Calculations on a near-interface V_O–H defect in the o-Hf₀.₅Zr₀.₅O₂(100)/a-SiO₂ stack (1.8 Å from interface 1, on the orthorhombic Hf₀.₅Zr₀.₅O₂ side) with hybrid DFT (HSE06) (remark: one site in one model; a metastable level; this method missed its lab check) yield a transition level above valence band of orthorhombic Hf0.5Zr0.5O2 (+1/0) of 4.94 eV and a transition level above valence band of orthorhombic Hf0.5Zr0.5O2 (0/-1) of 4.52 eV.